Computed values

AlTa₉Se₁₉ (Cm)
functional: r2SCAN+D4
remark: the magnetic order is undecided
magnetization M: 0.00 Bohr magnetons per atom

BaAc₄NiS₄ (Cmcm)
functional: PBEsol
formation energy per atom: -1.70 eV per atom

LiGdGe30Te24Se8 (Cm)
functional: HSE06
computed lowest direct bandgap: 0.76 eV

CdGe2I2Br4 (P-3m1)
functional: r2SCAN+D4
Wulff-averaged surface energy: 0.14 J m-2
percentage of total facet area from the dominant form in the equilibrium morphology: 36 %
flatness of the equilibrium crystal habit: 1.87
elongation of the equilibrium crystal shape: 1
equilibrium morphology sphericity: 0.89
ΔEf (5 nm particle): -0.593 eV per atom

Zr₃C₂Te (R3m)
functional: r²SCAN
crystal density: 7.18 g/cm^3
formation energy ΔEcp relative to the most competing phases: 27 meV/atom
E_coh: 6.76 eV per atom
Fermi-level density of states: 0.17 per eV per atom

WRe₅Ga₆Si₆(001) (Pmm2)
functional: RPBE
remark: on the second side of (001), nearest to Ga
DFT-RPBE CO dissociation barrier starting from the gas-phase molecule: 0.82 eV
activation barrier Ea for CO(ads) dissociation calculated with the RPBE functional: 1.09 eV
transition-state energy ETS for dissociative adsorption of CO with the RPBE functional: 0.82 eV
RPBE energy of CO fragments coadsorbed on neighboring sites: 0.20 eV

BaCaLaZnO4F (Fmmm)
functional: PBE0
computed lowest direct bandgap: 6.25 eV
crystal density: 5.89 g/cm^3
formation energy ΔEcp relative to the most competing phases: 56 meV/atom

NaMg₂Zr₂N (P-3m1)
functional: r²SCAN
computed band-gap energy: 0.00 eV

Y₂Cu₁₅ (R-3m)
functional: r²SCAN
volume: 13.6 Å^3/atom

CeTh₇O₁₆ (Fm-3m)
functional: r²SCAN
bulk modulus B: 198 GPa

Cd₂Be₃Se₄S (P2₁)
functional: HSE06
computed lowest direct bandgap: 3.32 eV
computed fundamental gap including spin–orbit effects: 3.21 eV

BiO₂ (bismuth tetroxide) (C2/c), (111) surface plane
functional: r²SCAN
E_surf: 0.90 J m-2

WNi₆Sn (Pmm2)
functional: r²SCAN
magnetization M: 0.00 Bohr magnetons per atom

TaRhPt (Pnma), (010) surface
functional: r²SCAN
WF: 4.84 eV

Ag₈Al₇TcF₃₂ (P-1)
functional: r²SCAN
remark: the magnetic order is undecided
magnetization M: 0.04 Bohr magnetons per atom

Sr₁₁P₆O₂ (C2)
functional: HSE06
computed lowest direct bandgap: 1.75 eV

tetragonal Sr₈Fe₈O₂₃
functional: r²SCAN
remark: the magnetic order is undecided
maximum local moment m_max: 3.70 μB
μ0M: 0.41 T
spin polarization ratio at the Fermi energy (absolute value): 74 %
magnetic energy difference ΔE = E_other − EFM (lowest-energy other order): -48 meV per magnetic atom

NaHf₂V₂Ge₂O (P4/nmm)
functional: r²SCAN
volume: 16.2 Å^3/atom

CdIn₄P₄S (R3m)
functional: r2SCAN+rVV10
crystal density: 4.75 g/cm^3
formation energy ΔEcp relative to the most competing phases: 8 meV/atom
E_coh: 3.35 eV per atom

Ca₁₅Sn₁₇O₄₈ (R3)
functional: B3LYP
formation energy per atom: -2.31 eV per atom

NpHO (R-3m)
functional: r²SCAN
crystal density: 10.04 g/cm^3
formation energy ΔEcp relative to the most competing phases: -42 meV/atom
E_coh: 5.39 eV per atom

BaCu2GeSe2S2 (P3121)
functional: r²SCAN
volume: 23.3 Å^3/atom

K₁₅In₇Ir₈O₃₀ (C2/m)
functional: the study of doping limits (r2SCAN, against HSE06's band edges)
p-type Fermi level limit above Ev: -0.70 eV
n-type doping limit below the CBM: 2.13 eV

AuTaNb₂O₈ (C2/c)
functional: r²SCAN
formation energy per atom: -2.49 eV per atom

Ca₄GdO₄N (I4/m)
functional: r²SCAN
formation energy per atom: -2.88 eV per atom

Rb3AlP2 (Ibam)
functional: r2SCAN+rVV10
crystal density: 3.06 g/cm^3
formation energy ΔEcp relative to the most competing phases: 12 meV/atom
E_coh: 2.82 eV per atom

BaPdSe (Cmcm)
functional: r²SCAN
crystal density: 6.41 g/cm^3
formation energy ΔEcp relative to the most competing phases: 213 meV/atom
E_coh: 4.27 eV per atom

GaGeVO₅ (Pnma)
functional: r²SCAN
formation energy per atom: -2.13 eV per atom

CaMgSn₂N₄ (R-3m)
functional: r2SCAN+rVV10
magnetization M: 0.00 Bohr magnetons per atom

Hf₅Ge₃Si (P6₃/mcm)
functional: r²SCAN
magnetization M: 0.00 Bohr magnetons per atom

Hf₁₂TlC₈Sb₈ (R-3m)
functional: r²SCAN
formation energy per atom: -0.79 eV per atom

PbZn(BO₃)₂ (R-3)
functional: r2SCAN+rVV10
bulk modulus B: 157 GPa